Calculated properties

Experiment gives PtSe2 (P-3m1) a density of 9.53 g/cm³. Within r²SCAN+D4, PtSe2 (space group R-3m) is found to have a volumetric mass density of 8.56 g/cc and a formation energy ΔEcp relative to the most competing phases of 7 meV atom⁻¹.
Within isotropic Eliashberg theory in r²SCAN, BaMgZn4 (space group P6/mmm) (spin-orbit: if heavy) is found to have a superconducting critical temperature Tc from the isotropic Eliashberg equations of 0.4 K.
InS4ScTl2 (space group P-3m1) was studied in r²SCAN+rVV10, where its bulk modulus B0 equals 58 GPa.
Within r2SCAN, CdGeRb2Te6Zn2 (space group C2/c) is found to have a computed bandgap energy of 0.8 eV.